Computed values

crystal  symmetry  case  theory  remark  result
hexagonal Gd2Ni12As7  P-6  -  PBE+U  -  largest single-site spin moment (m_max) 6.910 Bohr magnetons
orthorhombic RbKV2F8  Pmmn  -  r²SCAN  -  largest single-site spin moment (m_max) 1.850 Bohr magnetons
rhombohedral K2NiTe2O6  R-3m  -  PBE+U  -  largest single-site spin moment (m_max) 1.800 Bohr magnetons
rhombohedral CoMn  R-3m  +3.6% shear strain between [11-20] and [0001]  GGA-PBEsol  doubtful  largest single-site spin moment (m_max) 0.000 Bohr magnetons; E_strained − E_unstrained 6.014 meV atom⁻¹; shear stress 5.299 GPa
trigonal Cd4Mn2S3Se3  P3m1  -  PBEsol0  -  largest single-site spin moment (m_max) 4.516 Bohr magnetons
Cr2Mn5SbO12  C2/m  -  r²SCAN  -  largest single-site spin moment (m_max) 3.890 Bohr magnetons
monoclinic MnFeGa2F10  C2/m  -  r²SCAN  -  largest single-site spin moment (m_max) 4.134 Bohr magnetons
tetragonal Sr3NiO4F  I4/mcm  -  r²SCAN  -  largest single-site spin moment (m_max) 1.870 Bohr magnetons